Simulation summary

Within PBEsol (partly with r2SCAN force constants) + T-matrix and Boltzmann transport, Fe_Zn in indium gallium zinc oxide [R3m] (ordered structure, charge state +1, 5 unpaired electrons, phonon-carrier scattering neglected, defect concentration 1×10²⁰ cm⁻³, directionally averaged) (remark: the same calculation in r2SCAN missed its lab check on dopants that give free carriers; the defect's scattering is probably a little low; leaves out scattering by the defect's spin or reorientation; the real, disordered material conducts heat much less well) is found to have a κL (300 K, defect IFC perturbation only) of 22.5 W/(m·K).